At the r²SCAN+rVV10 level, an O atom (bonded to C, and to 2 Mo of the surface; one of 2 alike) of intact adsorbed Co(CO)3(NO) on clean Mo(110) surface (0.89 nm⁻² coverage) shows an oxygen–carbon bond length of 1.33 Å, a shortest adsorbate–surface O–Mo distance of 2.18 Å, a largest O(adsorbate)–Mo(surface) bond distance of 2.28 Å and a height above the topmost non-hydrogen atom of the adsorbate-free surface of 1.8 Å.

At the r2SCAN meta-GGA level, Al on Si's site next to interstitial O in 4H-SiC [P63mc] (4H polytype, charge 0, Cs symmetry) shows a length of the defect's O-C bond of 1.376 Å and a net integrated spin magnetization of 1 Bohr magnetons.

At the r²SCAN+rVV10 level, an O atom (in a molecule with no bond to the surface; bonded to C and Hf; one of 4 alike) of intact adsorbed Hf(OtBu)4 on hydroxylated α-Al2O3(0001), with 15.3 bridging OH per nm² (coverage 0.73 per nm²) shows an oxygen–carbon bond length of 1.41 Å, an oxygen–hafnium bond length of 1.92 Å and a height above the topmost non-hydrogen atom of the adsorbate-free surface of 4.4 Å.

At the r²SCAN+rVV10 level, an O atom (in C5H2F6O2; bonded to C, and to Ge of the surface; accepting an H bond from O) of reacted hexafluoroacetylacetone (enol) (turned into C5H3F6O3 (with OH from the slab, on Ge)) on Ge(100)-(2×1) slab with one OH at the same end of every dimer in a row and one H at the opposite end (0.78 nm⁻² coverage) (remark: other products may be lower) shows an oxygen–carbon bond length of 1.43 Å, an O(adsorbate)-Ge(surface) bond distance of 1.84 Å, a hydrogen-bond distance to the H of the donor O–H group of 1.73 Å and a height above the topmost non-hydrogen atom of the adsorbate-free surface of 0.0 Å.

According to r²SCAN+rVV10, an O atom (in CHMnO2; bonded to C; accepting an H bond from O) of the adsorbed product of the step O-Mn(EtCp)* + HCOOH → O-Mn(O2CH)* + EtCpH (earlier: Mn(EtCp)2 binds at O-H and loses EtCp as EtCpH) on α-cristobalite SiO2(101) with 4.9 single silanols per nm² (coverage 0.61 per nm²) (remark: the product may have lower forms) has an oxygen–carbon bond length of 1.24 Å, a hydrogen-bond distance to the H of the donor O–H group of 1.47 Å and a height above the topmost non-hydrogen atom of the adsorbate-free surface of 2.2 Å.

At the r²SCAN+rVV10 level, an O atom (in C6H14O3V; bonded to C and V, and to Hf of the surface; one of 2 alike) of the adsorbed product of the step O-H* + VO(OiPr)3 → O-VO(OiPr)2* + iPrOH on hydroxylated monoclinic HfO2(-111), with 2.3 terminal OH and 2.3 bridging OH per nm² (coverage 0.76 per nm²) (remark: the product may have lower forms) shows an oxygen–carbon bond length of 1.46 Å, an oxygen–vanadium bond length of 1.87 Å, an O(adsorbate)-Hf(surface) bond distance of 2.26 Å and a height above the topmost non-hydrogen atom of the adsorbate-free surface of 0.4 Å.